Task: estimate the DFT (LDA) result for wurtzite GaN doped with 33.3% Gd on the cation sites ((0001)-oriented film at -1% biaxial strain, single Ga32Gd16N48 special quasirandom structure) (remark: the same calculation in r2SCAN+rVV10 missed its lab check).
Answer: εxx^∞ (x ⊥ c) 6.73 and ε∞ (E ∥ c) 6.78

Task: estimate the r2SCAN+rVV10 result for wurtzite ZnO doped with 33.3% Be on the cation sites (no applied stress, one SQS realization with cell contents Zn32Be16O48) (remark: this method missed its lab check).
Answer: εxx^∞ (x ⊥ c) 3.75 and ε∞ (E ∥ c) 3.83

Q: What does DFT (PBEsol) give for wurtzite Al0.75Sc0.25N with Y on 16.7% of the cation sites ((0001) film at -2% biaxial strain, one quasi-random Al28Sc12Y8N48 cell) (remark: the same calculation in r2SCAN+rVV10 missed its lab check)?
A: The εxx^∞ (x ⊥ c) is 5.71 and the ε∞ (E ∥ c) is 5.92.

Task: estimate the r2SCAN+rVV10 result for GaN (wurtzite), Zn content 4.17% and Ge content 4.17% of cation sites (no applied stress, one SQS realization with cell contents Ga44Zn2Ge2N48) (remark: this method missed its lab check).
Answer: εxx^∞ (x ⊥ c) 5.43 and ε∞ (E ∥ c) 5.59

Task: estimate the DFT (r2SCAN) result for wurtzite AlN doped with 33.3% In on the cation sites ((0001)-oriented film at -3% biaxial strain, single Al32In16N48 special quasirandom structure) (remark: the same calculation in r2SCAN+rVV10 missed its lab check).
Answer: εxx^∞ (x ⊥ c) 4.89 and ε∞ (E ∥ c) 5.24

Q: What does DFT (LDA) give for AlN (wurtzite), Sr content 8.33% and Ti content 8.33% of cation sites (no applied stress, one SQS realization with cell contents Al40Sr4Ti4N48) (remark: the same calculation in r2SCAN+rVV10 missed its lab check)?
A: The εxx^∞ (x ⊥ c) is 5.22 and the ε∞ (E ∥ c) is 5.51.

Task: estimate the r2SCAN+rVV10 result for wurtzite Al0.75Sc0.25N with O on 6.25% of the anion sites and compensating vacancies on 2.08% of the cation sites ((0001) film at -1% biaxial strain, one quasi-random Al35Sc12N45O3 cell) (remark: this method missed its lab check).
Answer: εxx^∞ (x ⊥ c) 4.65 and ε∞ (E ∥ c) 4.81

Q: What does r2SCAN+rVV10 give for GaN (wurtzite), Zn content 8.33% and Si content 8.33% of cation sites (no applied stress, one SQS realization with cell contents Ga40Zn4Si4N48) (remark: this method missed its lab check)?
A: The εxx^∞ (x ⊥ c) is 5.35 and the ε∞ (E ∥ c) is 5.54.

Task: estimate the r2SCAN+rVV10 result for B4-type AlN with 16.7% of its cation sites occupied by Y, columnar dopant ordering along the c axis (Al40Y8N48 supercell, zero stress) (remark: this method missed its lab check).
Answer: εxx^∞ (x ⊥ c) 4.74 and ε∞ (E ∥ c) 4.76

Task: estimate the DFT (PBEsol) result for B4-type ZnO with 25% of its cation sites occupied by Mg, columnar dopant ordering along the c axis (Zn36Mg12O48 supercell, zero stress) (remark: the same calculation in r2SCAN+rVV10 missed its lab check).
Answer: εxx^∞ (x ⊥ c) 4.31 and ε∞ (E ∥ c) 4.40

Task: estimate the DFT (r2SCAN) result for wurtzite AlN doped with 33.3% Y on the cation sites ((0001)-oriented film at -1% biaxial strain, single Al32Y16N48 special quasirandom structure) (remark: the same calculation in r2SCAN+rVV10 missed its lab check).
Answer: εxx^∞ (x ⊥ c) 5.15 and ε∞ (E ∥ c) 5.23

Q: What does r2SCAN+rVV10 give for AlN (wurtzite), Zn content 4.17% and Ta content 2.08% of cation sites (no applied stress, one SQS realization with cell contents Al45Zn2TaN48) (remark: this method missed its lab check)?
A: The εxx^∞ (x ⊥ c) is 4.35 and the ε∞ (E ∥ c) is 4.58.

Task: estimate the r2SCAN+rVV10 result for Sc-doped wurtzite AlN with Sc on 50% of cation sites, confined to alternate (0001) planes (Al24Sc24N48 supercell, zero stress) (remark: this method missed its lab check).
Answer: εxx^∞ (x ⊥ c) 5.45 and ε∞ (E ∥ c) 5.40

Q: What does DFT (LDA) give for wurtzite GaN doped with 16.7% Nd on the cation sites (no applied stress, one SQS realization with cell contents Ga40Nd8N48) (remark: the same calculation in r2SCAN+rVV10 missed its lab check)?
A: The εxx^∞ (x ⊥ c) is 6.49 and the ε∞ (E ∥ c) is 6.56.

Q: What does DFT (PBEsol) give for AlN (wurtzite), Be content 25% and Ti content 25% of cation sites (no applied stress, one SQS realization with cell contents Al24Be12Ti12N48) (remark: the same calculation in r2SCAN+rVV10 missed its lab check)?
A: The εxx^∞ (x ⊥ c) is 6.09 and the ε∞ (E ∥ c) is 6.61.

Q: What does DFT (PBEsol) give for wurtzite Al0.67Sc0.33N doped with 8.33% Gd on the cation sites (no applied stress, one SQS realization with cell contents Al28Sc16Gd4N48) (remark: the same calculation in r2SCAN+rVV10 missed its lab check)?
A: The εxx^∞ (x ⊥ c) is 5.76 and the ε∞ (E ∥ c) is 6.00.

Q: What does DFT (r2SCAN) give for AlN (wurtzite), Ca content 8.33% and Hf content 8.33% of cation sites ((0001)-oriented film at +2% biaxial strain, single Al40Ca4Hf4N48 special quasirandom structure) (remark: the same calculation in r2SCAN+rVV10 missed its lab check)?
A: The εxx^∞ (x ⊥ c) is 4.62 and the ε∞ (E ∥ c) is 4.83.

Q: What does DFT (r2SCAN) give for wurtzite GaN doped with 16.7% B on the cation sites ((0001)-oriented film at 0% biaxial strain, single Ga40B8N48 special quasirandom structure) (remark: the same calculation in r2SCAN+rVV10 missed its lab check)?
A: The εxx^∞ (x ⊥ c) is 5.34 and the ε∞ (E ∥ c) is 5.59.

Task: estimate the DFT (r2SCAN) result for wurtzite AlN doped with 33.3% La on the cation sites ((0001)-oriented film at +2% biaxial strain, single Al32La16N48 special quasirandom structure) (remark: the same calculation in r2SCAN+rVV10 missed its lab check).
Answer: εxx^∞ (x ⊥ c) 5.96 and ε∞ (E ∥ c) 5.90

Q: What does DFT (r2SCAN) give for AlN (wurtzite), Mg content 25% and Ta content 12.5% of cation sites ((0001)-oriented film at +2% biaxial strain, single Al30Mg12Ta6N48 special quasirandom structure) (remark: the same calculation in r2SCAN+rVV10 missed its lab check)?
A: The εxx^∞ (x ⊥ c) is 4.76 and the ε∞ (E ∥ c) is 5.12.

Task: estimate the DFT (LDA) result for wurtzite GaN doped with 16.7% In on the cation sites ((0001)-oriented film at +1% biaxial strain, single Ga40In8N48 special quasirandom structure) (remark: the same calculation in r2SCAN+rVV10 missed its lab check).
Answer: εxx^∞ (x ⊥ c) 6.15 and ε∞ (E ∥ c) 6.26

Q: What does r2SCAN+rVV10 give for Zr-doped wurtzite GaN with Zr on 6.25% of cation sites and charge-compensating vacancies on 2.08% of cation sites (no applied stress, one SQS realization with cell contents Ga44Zr3N48) (remark: this method missed its lab check)?
A: The εxx^∞ (x ⊥ c) is 5.57 and the ε∞ (E ∥ c) is 5.73.

Q: What does r2SCAN+rVV10 give for wurtzite AlN with Mg on 16.7% of the cation sites and Ti on 16.7% of the cation sites (stress-free, one quasi-random Al32Mg8Ti8N48 cell) (remark: this method missed its lab check)?
A: The εxx^∞ (x ⊥ c) is 4.95 and the ε∞ (E ∥ c) is 5.26.

Task: estimate the DFT (r2SCAN) result for GaN (wurtzite), Mg content 16.7% and Hf content 16.7% of cation sites ((0001)-oriented film at -2% biaxial strain, single Ga32Mg8Hf8N48 special quasirandom structure) (remark: the same calculation in r2SCAN+rVV10 missed its lab check).
Answer: εxx^∞ (x ⊥ c) 5.49 and ε∞ (E ∥ c) 5.73

Q: What does DFT (LDA) give for AlN (wurtzite), Ga content 12.5% and La content 12.5% of cation sites (no applied stress, one SQS realization with cell contents Al36Ga6La6N48) (remark: the same calculation in r2SCAN+rVV10 missed its lab check)?
A: The εxx^∞ (x ⊥ c) is 5.51 and the ε∞ (E ∥ c) is 5.63.

Task: estimate the r2SCAN+rVV10 result for AlN (wurtzite), Mg content 8.33% and Zr content 8.33% of cation sites ((0001)-oriented film at +2% biaxial strain, single Al40Mg4Zr4N48 special quasirandom structure) (remark: this method missed its lab check).
Answer: εxx^∞ (x ⊥ c) 4.62 and ε∞ (E ∥ c) 4.85

Task: estimate the hybrid DFT (HSE06) result for oxygen-doped wurtzite GaN (12.5% of the anion sites) with 4.17% compensating cation vacancies (Ga46N42O6 supercell, zero stress) (remark: the same calculation in r2SCAN+rVV10 missed its lab check).
Answer: εxx^∞ (x ⊥ c) 4.80 and ε∞ (E ∥ c) 4.94

Q: What does DFT (LDA) give for wurtzite Ga0.75Sc0.25N with Al on 16.7% of the cation sites (stress-free, one quasi-random Ga28Sc12Al8N48 cell) (remark: the same calculation in r2SCAN+rVV10 missed its lab check)?
A: The εxx^∞ (x ⊥ c) is 5.83 and the ε∞ (E ∥ c) is 6.02.

Q: What does DFT (PBEsol) give for wurtzite ZnO doped with 25% Ca on the cation sites ((0001)-oriented film at 0% biaxial strain, single Zn36Ca12O48 special quasirandom structure) (remark: the same calculation in r2SCAN+rVV10 missed its lab check)?
A: The εxx^∞ (x ⊥ c) is 4.38 and the ε∞ (E ∥ c) is 4.43.

Task: estimate the DFT (PBEsol) result for AlN (wurtzite), B content 8.33% and Gd content 8.33% of cation sites (no applied stress, one SQS realization with cell contents Al40B4Gd4N48) (remark: the same calculation in r2SCAN+rVV10 missed its lab check).
Answer: εxx^∞ (x ⊥ c) 5.09 and ε∞ (E ∥ c) 5.18

Task: estimate the DFT (LDA) result for wurtzite GaN doped with 16.7% Sc on the cation sites ((0001)-oriented film at +1% biaxial strain, single Ga40Sc8N48 special quasirandom structure) (remark: the same calculation in r2SCAN+rVV10 missed its lab check).
Answer: εxx^∞ (x ⊥ c) 5.98 and ε∞ (E ∥ c) 6.12

Q: What does hybrid DFT (HSE06) give for wurtzite GaN with Be on 4.17% of the cation sites and O on 4.17% of the anion sites (no applied stress, one SQS realization with cell contents Ga46Be2N46O2) (remark: the same calculation in r2SCAN+rVV10 missed its lab check)?
A: The εxx^∞ (x ⊥ c) is 4.98 and the ε∞ (E ∥ c) is 5.11.